crystal & system & theory & remark & core-level In 3d binding-energy shift (relative to its element's mean in the defect-free film) [eV] \\
\hline
non-crystalline In-Ga oxide of metal composition In:Ga = 1:1 & In atom (with a share of the trapped electrons; neighbours O at 2.15, 2.18, 2.23 and 2.27 Å; nearest metal In at 2.77 Å; 3.96 Å from the defect) at interstitial H (charge -1; as a hydroxyl; nearest metals Ga at 2.4 Å, In at 2.5 Å, In at 2.6 Å, Ga at 2.6 Å and Ga at 2.8 Å) & HSE06 ΔSCF on r2SCAN geometries & not checked against measurements; a learned potential made the glass; it may ionize in a larger cell; metals trap two of the electrons, and in HSE06 such forms are almost never as stable as charge +1; includes a lasting rearrangement of the glass; without the cell's charged background, about 0.2 eV higher per unit of positive charge & -0.62 \\
a-In2O3 & In atom (neighbours O at 2.08, 2.11, 2.14 and 2.33 Å; H at 1.81 Å; nearest metal In at 3.28 Å; 1.81 Å from the defect) at an O vacancy holding two H (charge 0; as two H on metals; the missing O was bonded to 4 In; nearest metals In at 2.0 Å, In at 2.2 Å, In at 2.3 Å, In at 2.4 Å and In at 3.3 Å) & LAK ΔSCF on r2SCAN geometries & not checked against measurements; a learned potential made the glass & -0.16 \\
amorphous multicomponent oxide with In, Ga and Zn cations in a mole ratio of 2:1:1 & In atom (with a share of the trapped electrons; neighbours O at 2.13, 2.16, 2.24 and 2.28 Å; nearest metal Zn at 2.85 Å; 1.81 Å from the defect) at an O vacancy (charge 0; the missing O was bonded to 3 In and 1 Zn; nearest metals In at 1.8 Å, Zn at 2.1 Å, In at 2.3 Å, In at 2.3 Å and Ga at 3.3 Å) & HSE06 ΔSCF on r2SCAN geometries & not checked against measurements; a learned potential made the glass & -0.36 \\
non-crystalline In-Zn oxide of metal composition In:Zn = 5:1 & In atom (neighbours O at 2.15, 2.18, 2.19 and 2.19 Å; H at 1.84 Å; nearest metal Zn at 2.86 Å; 1.84 Å from the defect) at an O vacancy holding one H (charge -1; as H on metal; the missing O was bonded to 4 In; nearest metals In at 1.7 Å, In at 2.4 Å, In at 2.4 Å, In at 2.8 Å and Zn at 3.4 Å) & r2SCAN ΔSCF & not checked against measurements; a learned potential made the glass; metals trap two of the electrons, and in HSE06 such forms are almost never as stable as charge +1; without the cell's charged background, about 0.2 eV higher per unit of positive charge & -0.19 \\
amorphous multicomponent oxide with In, Ga and Zn cations in a mole ratio of 10:1:1 & In atom (with a share of the trapped electrons; neighbours O at 2.13, 2.19, 2.30, 2.35 and 2.58 Å; nearest metal In at 3.20 Å; 2.01 Å from the defect) at an O vacancy (charge 0; the missing O was bonded to 4 In; nearest metals In at 1.8 Å, In at 2.0 Å, In at 2.4 Å, In at 2.7 Å and In at 3.9 Å) & HSE06 ΔSCF on r2SCAN geometries & not checked against measurements; a learned potential made the glass & 0.05 \\
amorphous In-Ga oxide (In:Ga = 1:2) & In atom (with a share of the trapped electrons; neighbours O at 2.09, 2.22, 2.28 and 2.32 Å; nearest metal In at 2.69 Å; 5.01 Å from the defect) at interstitial H (charge -1; as a hydroxyl; nearest metals Ga at 2.4 Å, Ga at 2.6 Å, In at 2.7 Å, Ga at 2.9 Å and In at 2.9 Å) & r2SCAN ΔSCF & not checked against measurements; a learned potential made the glass; metals trap two of the electrons, and in HSE06 such forms are almost never as stable as charge +1; includes a lasting rearrangement of the glass; without the cell's charged background, about 0.2 eV higher per unit of positive charge & -0.31 \\
amorphous In-Zn oxide (In:Zn = 1:3) & In atom (with a share of the trapped electrons; neighbours O at 2.03, 2.17 and 2.18 Å; nearest metal Zn at 2.51 Å; 3.35 Å from the defect) at interstitial H (charge -1; as a hydroxyl; nearest metals Zn at 2.5 Å, Zn at 2.6 Å, Zn at 2.7 Å, Zn at 2.7 Å and In at 2.9 Å) & HSE06 ΔSCF on r2SCAN geometries & not checked against measurements; a learned potential made the glass; it may ionize in a larger cell; metals trap two of the electrons, and in HSE06 such forms are almost never as stable as charge +1; includes a lasting rearrangement of the glass; without the cell's charged background, about 0.2 eV higher per unit of positive charge & -0.52 \\
amorphous multicomponent oxide with In, Ga and Zn cations in a mole ratio of 3:1:1 & In atom (neighbours O at 2.05, 2.08, 2.09 and 2.22 Å; H at 2.02 Å; nearest metal Zn at 3.15 Å; 2.02 Å from the defect) at an O vacancy holding one H (charge +1; as H on metal; the missing O was bonded to 4 In; nearest metals In at 2.1 Å, In at 2.3 Å, In at 2.3 Å, In at 2.5 Å and In at 3.1 Å) & r2SCAN ΔSCF & not checked against measurements; a learned potential made the glass; without the cell's charged background, about 0.2 eV higher per unit of positive charge & 0.17 \\